{"compound": "4H-carborundum", "system": "interstitial Ti (Ti_{i}), 4H polytype, charge +2, spin 1, about C3v symmetry, nucleus: C with 4 Si at 1.78 to 1.90 Å, 3.99 Å from the atom with the most spin, mean of 3 alike", "method": "HSE06", "carbon-13 contact hyperfine coupling [MHz]": 4.95, "¹³C anisotropic hyperfine parameter b (A∥ = a + 2b) [MHz]": 0.70, "local spin population from Voronoi analysis [electrons]": 0.008, "PAW-sphere s spin population of the atom [electrons]": 0.001, "net p-electron spin within the atom's projector augmented-wave sphere [electrons]": 0.004}